Calculated properties

formula  symmetry  system  functional  remark  dopant segregation energy at the site closest to the fault plane, taken from the side of the polar fault with the lower dopant energy, negative values meaning segregation is favored [eV]
boron phosphide  F-43m, No. 216  Ge solute atom at an P lattice site, coherent TB on (111),, twinned by rotation, not reflection, net charge -1  r2SCAN (VASP)  not checked against measurements; uncertain by about 0.005 eV from the potential step across the fault  -0.084